Computed values

## a-O0.6Ga0.4, S substitutional on Ga (SGa), mean over sites, Fermi level at the valence band's top, against orthorhombic S8 and α-Ga
DFT-r2SCAN results
remark: the same calculation in HSE06 failed its lab check; a learned potential made the glass
E_f (q = +3): -0.99 eV
E_f (q = +2): 1.62 eV
E_f (q = +1): 1.99 eV
E_f (q = 0): 4.81 eV

## amorphous AlN, As on Al's site, mean over sites, Fermi level at the valence band's top, against black As and fcc Al
DFT-r2SCAN results
remark: the same calculation in HSE06 failed its lab check in oxides; a learned potential made the glass
E_f (q = +2): 2.85 eV
E_f (q = +1): 3.79 eV
E_f (q = 0): 4.55 eV
E_f (q = -1): 7.24 eV